DFT results

Task: estimate the PBE+D3(BJ) result for Li2ClF (space group P4/mmm) (remark: doubtful).
Answer: lowest optical phonon at the zone centre (negative if imaginary) -217.4 cm⁻¹

Task: estimate the MACE-MPA-0 (machine-learned potential) result for Sc2BN3 (space group P-3m1).
Answer: lowest optical phonon at the zone centre (negative if imaginary) -528.3 cm⁻¹

Task: estimate the Tersoff (force field) result for Ge₃Si₅ (space group Pmm2, #25) (+4.5% biaxial strain in the (001) plane, other dimensions held).
Answer: lowest optical phonon at the zone centre (negative if imaginary) 122.2 cm⁻¹

Q: What does PBE give for rhombohedral Ni₃S₂ (+1.5% biaxial strain in the (0001) plane)?
A: The lowest optical phonon at the zone centre (negative if imaginary) is 170.0 cm⁻¹.

Q: What does rev-vdW-DF2 give for cubic perovskite O₃SrTi (+1.5% uniaxial strain along [111]) (remark: doubtful)?
A: The lowest optical phonon at the zone centre (negative if imaginary) is -143.9 cm⁻¹.

Q: What does PET-OMat-S (machine-learned potential) give for BaFe₂LaO₆ (space group R32, #155)?
A: The lowest optical phonon at the zone centre (negative if imaginary) is -130.9 cm⁻¹.

Q: What does PET-MAD-S 1.6 (machine-learned potential) give for GeMgN₄Si₂ (space group I-4, #82)?
A: The lowest optical phonon at the zone centre (negative if imaginary) is 45.63 cm⁻¹.

Q: What does MACE-MPA-0 (machine-learned potential) give for La3BiAl2O9 (space group P4/mmm)?
A: The lowest optical phonon at the zone centre (negative if imaginary) is -295.3 cm⁻¹.

Task: estimate the LDA result for HgSeTeZn (space group R3m, #160) (-1% biaxial strain in the (10-10) plane).
Answer: lowest optical phonon at the zone centre (negative if imaginary) 22.88 cm⁻¹

Task: estimate the PBE result for a sheet of NbReS4.
Answer: lowest optical phonon at the zone centre (negative if imaginary) 141.6 cm⁻¹

Q: What does LDA give for Hg₆S₂Se₃Te (space group P3m1, #156)?
A: The lowest optical phonon at the zone centre (negative if imaginary) is 14.80 cm⁻¹.

Task: estimate the Stillinger-Weber (force field) result for SSeZn₂ (space group P-4m2, #115) (+2.4% biaxial strain in the (110) plane).
Answer: lowest optical phonon at the zone centre (negative if imaginary) 137.2 cm⁻¹